First-principles data

a-HfO2 (6.7 OH/nm²), surface O atom (bonded to 2 H and Hf; donating an H bond to O; 1.1 Å below the adsorbate-free surface's top heavy atom) beside intact adsorbed NbCl5, adsorbed at a surface density of 0.84 × 10¹⁴ per cm² by r2SCAN on r2SCAN+rVV10 geometries (remark: one small patch, and a learned potential made the glass; a bond of the surface opens) => ground-state Bader charge of O -1.32 e, Bader charge of O with the core hole (hole charge included) -0.82 e
hydroxylated m-ZrO2(-111) at a bridging OH coverage of 4.5 nm⁻², surface O atom (bonded to H and Zr, and to Hf of the adsorbate; 0.9 Å above the adsorbate-free surface's top heavy atom) beside intact adsorbed HfI4, adsorbed at a surface density of 0.75 × 10¹⁴ per cm² by r2SCAN on r2SCAN+rVV10 geometries (remark: a bond of the surface opens) => ground-state Bader charge of O -1.31 e, Bader charge of O with the core hole (hole charge included) -0.87 e